WC gives the Ni₂GaSi (110) surface in P4/mmm (thickness t = 5.9 Å) a D(E) averaged from about 0.2 eV below to about 0.2 eV above EF of 0.452 states/eV per atom. SG4 gives the (100) surface of CsRbH2Cl4 in I422 (14.3 Å film) an ionization energy of 6.73 eV. DFT-PBEsol gives Au₂Zn₃ in P3̄m1 a D(E) averaged from about 0.2 eV below to about 0.2 eV above EF of 0.305 states/eV per atom. MACE-MPA-0 (machine-learned potential) gives ZrAuCu in P6̄m2 a bulk modulus K of 135 GPa. HISS gives the La₂Y₂Ge₂O (100) surface in I4/mmm (thickness t = 11.3 Å) (remark: doubtful: it includes the strain energy of another functional's geometry) a surface formation energy of 1.09 J m-2. DFT (LDA) predicts that the (001) surface of CrNi2 in I4/mmm (5.3 Å film) has a surface formation energy of 3.05 J m-2. r2SCAN+SOC predicts that the Zr₄TiN₅ (110) surface in I4/m (thickness t = 10.0 Å) has an electron work function of 2.24 eV. r2SCAN+rVV10 predicts that Se substituting for S (next to 3 Mo) in WMo3S4Te4 in P-6m2 (1 in 16) has a lattice parameter a of 3.343 Å, a lattice constant c of 26.79 Å, a doped-site bond distance d_avg, averaged over the 3 nearest neighbours of 2.560 Å and a ΔV_atom/V_atom of 0.458 %. DFT-HSE06 predicts that S on the Te site (site 2 of 2) in Pd₁₃Te₃ in Fd3̄m (sublattice concentration 1/6) has a D(E) averaged from about 0.4 eV below to about 0.4 eV above EF of 0.442 states/eV per atom. DFT (LDA) predicts that the RhPt₄ (110) surface in I4/m (thickness t = 8.7 Å) has an electron work function of 5.58 eV. DFT-HSE06 predicts that the RaSr₂F₆ (100) surface in I4/mmm (thickness t = 4.2 Å) has a surface formation energy of 0.42 J m-2. DFT-r2SCAN gives the La₃Co₂Si₂N₃ (100) surface in I4/mmm (thickness t = 3.8 Å) a surface formation energy of 1.44 J m-2. EV93 predicts that the FeCoNi₂ (112̄0) surface in P3̄m1 (thickness t = 3.7 Å) has a calculated Eg of 0.00 eV. rVV10 gives a neutral native Hf interstitial in Hf₃TaSe₈ in P3̄m1 (36-site supercell) a D(E) averaged from about 0.4 eV below to about 0.4 eV above EF of 0.297 states/eV per atom. SOGGA gives Mn on the Fe site in FeRh₃Al₂ in P4/mmm (sublattice concentration 1/4) a D(E) averaged from about 0.4 eV below to about 0.4 eV above EF of 0.497 states/eV per atom, a spin polarization around the Fermi energy of -43.68 %, a total magnetic moment per cell of 17.27 μ_B and a maximum spin magnetic moment on a single atom of 3.735 μ_B. HSEsol predicts that Ir substituting for Rh (13-fold site) in YSc2Rh3 in P4/mmm (1 in 12) has a D(E) averaged from about 0.4 eV below to about 0.4 eV above EF of 0.285 states/eV per atom. EAM (force field) gives Ag₅Cu₂Au in Pmm2 a GH of 34.94 GPa, a Hill-averaged Young's modulus of 95.17 GPa, a Γ-point frequency of the computational cell's topmost phonon branch of 194.8 cm^-1, an enthalpy of mixing ΔH_mix from the Pmm2 end members Ag₅Cu₃ and Ag₅Au₃ of -23.87 meV/atom, a Hill-averaged Poisson ratio of 0.362 and an isotropic aggregate VP of 3.789 km/s. HLE17 gives SrCaAg₂O₄ in P1̄ a CBM effective mass of 0.47 m0. DFT-r2SCAN predicts that a neutral C vacancy in HfZr3CN3 in P4mm (32-atom cell) has a D(E) averaged from about 0.4 eV below to about 0.4 eV above EF of 0.299 states/eV per atom. DFT-HSE06 predicts that the Sc₂Au₄ZnGa (101̄0) surface in R3̄m (thickness t = 4.0 Å) (remark: doubtful: it includes the strain energy of another functional's geometry) has a surface formation energy of 1.15 J m-2. sX-LDA gives BiSeBr in P3m1 a CBM effective mass of 0.32 m0. rev-vdW-DF2 gives a free-standing 2D crystal of HfSHBr in R3m (1 monolayer) a formation energy of -1.30 eV/atom. DFT-r2SCAN predicts that Co₅Ni₃Cu₂ in Pm has a D(E) averaged from about 0.4 eV below to about 0.4 eV above EF of 0.906 states/eV per atom, a spin polarization around the Fermi energy of -70.29 % and a maximum spin magnetic moment on a single atom of 1.996 μ_B. DFT-PBEsol gives ScCuIn in P-62m a D(E) averaged from about 0.2 eV below to about 0.2 eV above EF of 0.408 states/eV per atom. DFT-r2SCAN gives Ba₂CPNBr₂ in Cm a mean shortest distance from N to any other atom of 1.208 Å. DFT-r2SCAN gives a neutral Ga vacancy (site 4 of 4) in Ti3Ga5 in Pmmm (32-atom cell) a mean outward relaxation of the nearest neighbours around the defect of -0.031 Å and a largest atomic shift in the host crystal of 0.124 Å. PET-OMAD-S (machine-learned potential) predicts that Mg2Sc2Zr in I4/mmm has a bulk modulus K of 47 GPa. HSE03+SOC gives the Y₂CF₂ (112̄0) surface in P3̄m1 (thickness t = 5.4 Å) a calculated direct gap Eg,dir of 0.971 eV. HISS gives the CdHg₂Se₃ (010) surface in Cc (thickness t = 13.0 Å) a calculated direct gap Eg,dir of 1.457 eV. PET-OMat-S (machine-learned potential) gives TaCo2NiSi5 in P3m1 a GH of 73.23 GPa, a Hill-averaged Young's modulus of 190.5 GPa, an elastic stiffness c11 of 256.8 GPa, an elastic stiffness c12 of 103.0 GPa, an elastic stiffness c13 of 112.0 GPa and an elastic stiffness c33 of 268.1 GPa. DFT-r2SCAN predicts that Li on the Al site in A15 V₃Al (sublattice concentration 1/8) has a lattice parameter a of 4.784 Å, a doped-site bond distance d_avg, averaged over the 12 nearest neighbours of 2.684 Å and a ΔV_atom/V_atom of -0.134 %. GW (G0W0 from r2SCAN) gives Na₂Tl₃Br₅ in C2/m a calculated Eg of 4.22 eV.